Calculated properties

At the r2SCAN level, HfNb₁₅ (Pm3̄m, No. 221) shows a reflectance (λ = 450 nm) of 56 %, a reflectance (λ = 550 nm) of 51 %, a reflectance (λ = 633 nm) of 54 % and a reflectance (λ = 650 nm) of 56 %.
At the r2SCAN level, MnRhGe (P6₃/mmc, No. 194) shows a reflectance (λ = 450 nm) of 45 %, a reflectance (λ = 550 nm) of 48 %, a reflectance (λ = 633 nm) of 51 % and a reflectance (λ = 650 nm) of 52 %.